[B3LYP-D4/C-PCM with 12 explicit outer waters] [Fe(C₅HF₆O₂)(H₂O)₄]2+ in water, octahedral, sextet, ligand bound by 2 carbonyl O; ligand, in any protonation state: hexafluoroacetylacetonate: mean bond length from Fe to the ligand's carbonyl O = 2.042 Å, mean bond length from Fe to water = 2.027 Å, number of hydrogen bonds donated to the outer waters = 8, number of hydrogen bonds accepted from the outer waters = 1
[harmonic transition-state theory on RPBE//rev-vdW-DF2] the reaction AlHF2* → AlF2* + H* on Ir(111) (remark: no saddle was found on the path): log10 of the backward rate constant in s⁻¹ (300 °C, per site at unit coverages) = 12.9, log10 of the reaction probability per collision from the gas (300 °C) = 0.0
[r2SCAN-D4//ωB97X-D3(BJ)] gaseous Si(CF3)Cl, name: chloro(trifluoromethyl)silicon (remark: not checked against measurements): vertical ionization energy = 9.63 eV, adiabatic ionization energy = 9.19 eV, vertical electron affinity = 1.69 eV, anion vertical detachment energy = 2.11 eV
[optB88-vdW//r2SCAN+rVV10] clean TiN (100) facet, reaction MoCp2H2 → MoH2(C5H5)* + C5H5* (MoCp2H2 = bis(cyclopentadienyl)dihydridomolybdenum) at a full inhibitor layer of aniline (bound by aniline → C6H6N* + ½ H2; 4.5 per nm²), surface cell area 1.78 nm² (remark: not checked against measurements; from a constrained structure, not a true saddle; the inhibitors move aside, over an unknown barrier): transition-state energy (relative to the separated reactants) = 3.80 eV, shift of the transition-state energy by the inhibitor (inhibited less uninhibited surface, each at its best site) = 5.75 eV
[PBEsol] wurtzite AlN co-doped with Zn (16.7% of cation sites) and Hf (16.7% of cation sites), relaxed lattice parameters and positions (zero stress), one Al₃₂Zn₈Hf₈N₄₈ SQS, no configurational averaging: static permittivity perpendicular to c (at fixed strain) = 10.09, static permittivity along c (at fixed strain) = 13.92
[r²SCAN] a-InGaZnO₄ (low density, 4.75 g/cc), Ga atom (bonded to 4 O; 2.74 Å from the defect) at an O vacancy (charge +2; the missing O was bonded to 2 In and 1 Ga; nearest metals In at 1.9 Å, In at 2.5 Å, Ga at 2.7 Å, Ga at 3.4 Å and In at 3.8 Å) (remark: not checked against measurements; a learned potential made the glass; without the cell's charged background, about 0.2 eV higher per unit of positive charge; with the core hole its sign may differ): initial-state Ga 1s binding-energy shift (relative to its element's mean in the defect-free film) = 0.13 eV, initial-state Ga 1s binding-energy shift (relative to the same atom without the defect) = 0.30 eV
[r2SCAN+rVV10] antipolar orthorhombic (Pbca) HfO2 with Si on 6.25% of the cation sites, clamped to the polar phase's (001) plane at +3% biaxial strain, in its own lowest orientation, one quasi-random Hf30Si2O64 cell: effective coordination number of Si = 3.9, mean bond length of Si = 1.679 Å, effective coordination number of Hf = 6.6, mean bond length of Hf = 2.148 Å, effective coordination number of O = 3.1, mean bond length of O = 2.088 Å
[PBEsol on HSE06 geometries] beta-silicon nitride, point defect P_N, charge -1, spin 1/2, on the N site with 3 Si at a mean 1.74 Å, about C1 symmetry, nucleus: Si with 4 N at 1.70 to 1.74 Å, 3.19 Å from the atom with the most spin (remark: this charge is never the stable one; the isotropic part lacks core polarization): isotropic ²⁹Si hyperfine coupling a = -126 MHz, axial ²⁹Si hyperfine coupling b (A∥ = a + 2b) = -6.46 MHz
[r2SCAN+rVV10] wurtzite ZnO containing 25 at.% strontium relative to total cations, relaxed lattice parameters and positions (zero stress), one Zn₃₆Sr₁₂O₄₈ SQS, no configurational averaging: mean Bader charge of Zn = 1.26 e, mean Bader charge of Sr = 1.55 e, mean Bader charge of O = -1.33 e
[r2SCAN+rVV10] AlMe3 adsorbed on bare TiC(100), coverage 0.82 per nm², intact: net Bader charge on the adsorbate = 0.06 e, work function change on adsorption = 0.08 eV
[B2GP-PLYP-D3(BJ)//ωB97X-D3(BJ)] the gas-phase dissociative ionization e⁻ + Al(OiPr) → Al + OiPr⁺ (rearranged) + 2 e⁻ (remark: not checked against measurements): thermochemical threshold energy at 0 K = 10.73 eV
[optB88-vdW//rev-vdW-DF2] the reaction SiBr2CH3* → CH3* + SiBr2* on Si-terminated NbSi2(10-12) (remark: not checked against measurements): reaction energy (each species adsorbed separately) = 0.08 eV
[RPBE + Boltzmann transport with electron-phonon scattering] InTaS₂ (space group #187) (remark: the same calculation in r2SCAN missed its lab check; the phonons aren't converged): phonon-limited resistivity at 295 K (along a) = 39.2 μΩ cm, phonon-limited resistivity at 295 K (along c) = 68.5 μΩ cm, phonon-limited resistivity at 295 K (from the conductivity's mean over directions) = 45.8 μΩ cm, electron mean free path at 295 K, as ρλ over the phonon-limited resistivity = 4.50 nm
[scalar-relativistic CCSD(T)] an isolated pair of neutral Ca and As atoms, lowest electronic state found, head-on collision, by centre-of-mass energy (remark: not checked against measurements): distance of closest approach (at 1000 eV) = 0.531 Å, distance of closest approach (at 3000 eV) = 0.3623 Å
[PBEsol on HSE06 geometries] hexagonal gallium nitride, Al_Ga–Nᵢ, charge +1, spin 1, about Cs symmetry, nucleus: Ga with 4 N at 1.90 to 1.98 Å, 2.68 Å from the atom with the most spin: quadrupole coupling eQVzz/h of ⁶⁹Ga = 44.7 MHz, net spin on the atom (in its Voronoi cell) = 0.039 electrons
[r2SCAN+rVV10//rev-vdW-DF2] HMe-amd adsorbed on Co(0001), HMe-amd: N,N'-dimethylacetamidine (remark: the same calculation in rev-vdW-DF2 missed its lab check on binding energies): harmonic free energy of adsorption at 10 Pa (200 °C) = -0.25 eV, harmonic free energy of adsorption at 10 Pa (300 °C) = 0.06 eV, harmonic free energy of adsorption at 10 Pa (400 °C) = 0.37 eV
[r²SCAN] t-phase (P42/nmc) Hf₀.₅Zr₀.₅O₂ with W dopants on 12.5% and compensating vacancies on 6.25% of the cation sublattice, relaxed lattice parameters and positions (zero stress), one Zr₁₄Hf₁₂W₄O₆₄ SQS, no configurational averaging (remark: the same calculation in r2SCAN+rVV10 missed its lab check; the tetragonal cell is distorted, and is tetragonal only on average): mean static permittivity (at fixed strain) = 31.0, lowest principal static permittivity (at fixed strain) = 27.5, middle principal static permittivity (at fixed strain) = 28.5, highest principal static permittivity (at fixed strain) = 36.9
[B2GP-PLYP-D3(BJ)//ωB97X-D3(BJ)] dissociative attachment process e + InOBr → Br + InO⁻ in the gas phase (remark: not checked against measurements): thermochemical threshold energy at 0 K = 0.46 eV
[r2SCAN+rVV10] SiH₄ adsorbed at the hydroxylated (001) surface of anatase TiO₂, with a terminal OH density of 4.7 nm⁻², coverage 0.78 × 10¹⁴ cm⁻², molecular state (remark: the real surface's reconstruction is left out): deformation energy of the surface = 0.00 eV, deformation energy of the adsorbate = 0.00 eV, interaction energy of the deformed adsorbate and surface = -0.26 eV, nonlocal dispersion term of the adsorption energy = -0.15 eV, zero-point energy change on adsorption = 0.04 eV, highest harmonic wavenumber of the adsorbate = 2252 cm-1
[r²SCAN] Ru substitution for Ni at the (110) TB in MnP-type NiSi, Ni-site substitution at the site of greatest compression, GB area per solute 0.68 nm² (remark: not checked against measurements): segregation energy from a substitutional site in bulk NiSi (negative if bound) = 0.01 eV
[a collision-limit estimate on r2SCAN-D4//PBE0-D3(BJ)] gas-phase reaction FeCpI(CO)2 → FeCp(CO)2 + I (remark: not checked against measurements): log10 of an upper bound on the high-pressure rate constant in s⁻¹ (200 °C) = -4.4, log10 of an upper bound on the high-pressure rate constant in s⁻¹ (300 °C) = -0.6, log10 of an upper bound on the high-pressure rate constant in s⁻¹ (400 °C) = 2.0
[r2SCAN ΔSCF on r2SCAN+rVV10 geometries] (2×2)-O/Ru(0001) (0.25 ML, hcp hollow), I atom (in HISi; bonded to Si, and to Ru of the surface) of reacted SiH2I2 (split into HISi (on O and Ru), H (on Ru) and I (on Ru)), surface coverage 0.99 nm⁻² (remark: its lab check passed, but had no case like this; other products may be lower): core-level I 3d5/2 binding energy (from the Fermi level, calibrated to one measured line) = 619.36 eV
[RPBE//rev-vdW-DF2] Ta(NH)Cl₅(ads) → Ta(NH)Cl₄(ads) + Cl(ads) on ε-TaN(101̄1) (N termination): activation barrier from the adsorbed reactant = 0.00 eV
[r2SCAN-D4//PBE0-D3(BJ)] gas-phase reaction BiHCl2 → BiCl2 + H (remark: not checked against measurements): bond dissociation enthalpy at 298 K = 217.6 kJ/mol